Computed values

## rhombohedral ThHgLa2O6 (space group R-3m, #166)
r2SCAN results
theoretical density: 7.64 g cm⁻³
formation energy ΔEcp relative to the most competing phases: 1 meV per atom
atomisation energy per atom: 6.36 eV/atom

## tetragonal AuBa2P (space group I41/amd, #141)
r2SCAN+rVV10 results
a-axis lattice thermal conductivity at 300 K (r2SCAN, phonon BTE): 1.94 W/m-K
phonon thermal conductivity along b at 300 K from r²SCAN Boltzmann transport calculations: 1.94 W/m-K
κL along c at 300 K (r2SCAN-BTE): 0.96 W/m-K
Λ at κ_cum/κL = 0.5 (r2SCAN phonon BTE, 300 K): 10.6 nm
average LTC at 300 K excluding isotope scattering, from r2SCAN Boltzmann transport calculations: 1.61 W/m-K
4ph scattering rate Γ_4ph normalised by the total rate for heat-carrying modes at 300 K (BTE with r2SCAN force constants): 16.0 %